DFT results

Calculations on IrIn (100) [C2/m] (film thickness 17.4 Å) with MS-PBEl (remark: doubtful: the cells may differ in a second way, such as a distortion that only some of them made, so their differences needn't come from the stated change) yield an electronic DOS in a window of about ±0.2 eV centered on the Fermi energy of 0.755 states/eV per atom.

With HISS, we obtain for Au4In2SnSb (100) [I4/mmm] (film thickness 5.6 Å) (remark: doubtful) an electronic DOS in a window of about ±0.2 eV centered on the Fermi energy of 0.298 states/eV per atom.

Calculations on InAl3N2P2 [P3m1] with vdW-DF-cx yield an electronic DOS in a window of about ±0.2 eV centered on the Fermi energy of 0.094 states/eV per atom.

With HSE06 hybrid DFT, we obtain for a (110) thin film of ScHf3Pt2 (approximately 8 Å thick, indexed in the ordered unit cell, with Y on the outermost Sc sites) an electronic DOS in a window of about ±0.2 eV centered on the Fermi energy of 0.531 states/eV per atom.

With r2SCAN+SOC, we obtain for Mg4CuGa (001) [C2/c] (film thickness 4.8 Å) an electronic DOS in a window of about ±0.2 eV centered on the Fermi energy of 0.398 states/eV per atom.

With GGA-PBEsol, we obtain for a (101) thin film of Y5RuAg4 (approximately 10 Å thick, indexed in the unit cell of the ordered structure) an electronic DOS in a window of about ±0.2 eV centered on the Fermi energy of 0.890 states/eV per atom.

Calculations on Sr2Rh [Fm-3m] with SCAN+rVV10 yield an electronic DOS in a window of about ±0.2 eV centered on the Fermi energy of 0.950 states/eV per atom and an average Fermi velocity of 3.342 10⁵ m/s.

Calculations on RuZnO4 (001) [P2/c] (film thickness 5.0 Å) with r2SCAN meta-GGA yield an electronic DOS in a window of about ±0.2 eV centered on the Fermi energy of 0.680 states/eV per atom.

Calculations on As3Se4 [R-3m] with r2SCAN+rVV10 yield an electronic DOS in a window of about ±0.2 eV centered on the Fermi energy of 0.427 states/eV per atom.

Calculations on NaCd4As3 (11-20) [R-3m] (film thickness 6.7 Å) with r2SCAN meta-GGA yield an electronic DOS in a window of about ±0.2 eV centered on the Fermi energy of 0.088 states/eV per atom.

Calculations on Ti2Ni2GeSi (010) [Pmc2_1] (film thickness 14.0 Å) with r2SCAN meta-GGA yield an electronic DOS in a window of about ±0.2 eV centered on the Fermi energy of 0.602 states/eV per atom.

With GGA-PBEsol, we obtain for ZrVGe (001) [I4/mmm] (film thickness 7.2 Å) an electronic DOS in a window of about ±0.2 eV centered on the Fermi energy of 0.849 states/eV per atom.

Calculations on SrPd2In (11-20) [R-3m] (film thickness 11.5 Å) with r2SCAN+SOC yield an electronic DOS in a window of about ±0.2 eV centered on the Fermi energy of 0.532 states/eV per atom.

With GGA-PBEsol, we obtain for Co8Pt3 (100) [C2/m] (film thickness 7.8 Å) an electronic DOS in a window of about ±0.2 eV centered on the Fermi energy of 1.181 states/eV per atom, an electron spin polarization in an energy window around EF of -68.94 % and a max. atomic spin moment ms of 2.026 Bohr magnetons.

Calculations on Sc2SnN (11-20) [P6_3/mmc] (film thickness 6.5 Å) with r2SCAN meta-GGA yield an electronic DOS in a window of about ±0.2 eV centered on the Fermi energy of 0.674 states/eV per atom.

With HISS, we obtain for In8GaSn6 (0001) [R-3] (film thickness 12.7 Å) an electronic DOS in a window of about ±0.2 eV centered on the Fermi energy of 0.402 states/eV per atom.

Calculations on Mg2GaGe (010) [P2_1/m] (film thickness 7.9 Å) with HSE06 hybrid DFT yield an electronic DOS in a window of about ±0.2 eV centered on the Fermi energy of 0.334 states/eV per atom.

With HSE06 hybrid DFT, we obtain for MgNi4As2 (001) [P4_2/mnm] (film thickness 7.3 Å) an electronic DOS in a window of about ±0.2 eV centered on the Fermi energy of 0.559 states/eV per atom.

Calculations on a (110) thin film of Zr3Ti2Zn (~9 Å thick, outermost Ti replaced by Hf) with HSE12s yield an electronic DOS in a window of about ±0.2 eV centered on the Fermi energy of 0.755 states/eV per atom, an electron spin polarization in an energy window around EF of -14.46 % and a max. atomic spin moment ms of 0.829 Bohr magnetons.

Calculations on Ti5Ru3 [P4/mmm] with HSE06 hybrid DFT yield an electronic DOS in a window of about ±0.2 eV centered on the Fermi energy of 0.521 states/eV per atom.

Calculations on the (110) surface of YSc2Al [P4mm] (11.7 Å film) with BEEF-vdW yield an electronic DOS in a window of about ±0.2 eV centered on the Fermi energy of 1.440 states/eV per atom.

With r2SCAN meta-GGA, we obtain for Ta2VFe [P4/mmm] an electronic DOS in a window of about ±0.2 eV centered on the Fermi energy of 0.691 states/eV per atom, an average Fermi velocity of 4.440 10⁵ m/s, an electron spin polarization in an energy window around EF of 16.39 % and a max. atomic spin moment ms of 1.307 Bohr magnetons.

With GAM, we obtain for Zr6AuAg [I4/mmm] an electronic DOS in a window of about ±0.2 eV centered on the Fermi energy of 0.882 states/eV per atom.

With HISS, we obtain for the (11-20) surface of MnFe2Co [P-6m2] (4.9 Å film) an electronic DOS in a window of about ±0.2 eV centered on the Fermi energy of 0.184 states/eV per atom, an electron spin polarization in an energy window around EF of 47.86 % and a max. atomic spin moment ms of 4.230 Bohr magnetons.